crystal & symmetry & case & theory & remark & result \\
\hline
Zr4Mo4CN7 & Pm & - & r²SCAN+SOC & - & DOS within ~0.4 eV of EF 0.394 states/eV per atom \\
RbScTe2 & P63/mmc & (11-20) surface, 10.6 Å film & HSE06 & - & CBM depth below vacuum 2.6 eV \\
BaZn2AsSb & P4/nmm & (100) facet, 7.3 Å thick & mBEEF & - & work function φ 3.8 eV \\
Cs2PbSn2Te4 & C2/m & (010) surface, 8.8 Å film & PBEsol+D3 & - & ionization energy 4.5 eV \\
wolframite-type InVO4 & - & (001) facet, 9.8 Å thick & N12 & - & calculated smallest direct gap 1.888 eV \\
Au4ZnGe & Fddd & - & HSEsol & - & calculated band-gap energy 0.0 eV \\
WSSe & Pmma & nanosheet, 4-layer stack & rVV10 & doubtful & electron effective mass 0.50 m₀ \\
Zr2GaC & R3m & Ge substituting for Ga, 1 in 7 & BEEF-vdW & - & DOS within ~0.4 eV of EF 0.417 states/eV per atom \\
CrCoPt2 & P4/mmm & neutral platinum-on-chromium antisite, 32-atom supercell, elemental reference states & r2SCAN & doubtful: the cell may not be fully relaxed & energy of formation 0.4 eV \\
Ta3Mo4 & R-3m & (0001) facet, 6.5 Å thick & SCAN+rVV10 & doubtful: it includes the strain energy of another functional's geometry & surface energy per unit area 3.9 J/m² \\
Ru3Pt2Ni & Cm & (010) facet, 4.1 Å thick & PBEsol & - & surface energy per unit area 2.9 J/m² \\
Ca4Sn2N & I41/amd & carbon incorporated on the nitrogen sublattice, substituted fraction x = 1/4 & r2SCAN & - & a 4.914 angstrom; c-axis lattice parameter 28.88 angstrom; average nearest-neighbor distance at the 6-coordinate dopant site 2.462 angstrom; relative change in mean atomic volume 1.452 % \\
Ta4V3 & P6/mmm & neutral missing vanadium atom, 28-atom simulation cell, V-rich chemical potentials & HSE06 & doubtful: it includes the strain energy of another functional's geometry & energy of formation 3.2 eV \\
YFe4As2 & P42/mnm & (100) facet, 7.1 Å thick & HISS & - & calculated band-gap energy 0.0 eV \\
NiV2O6 & C2/c & (001) surface, 5.3 Å film & HSE06 & - & ionization energy 9.4 eV \\
Ga7HgP4As4 & P1 & close pair & PET-OMat-S (machine-learned potential) & - & pair interaction energy (negative = attractive) -0.095 eV \\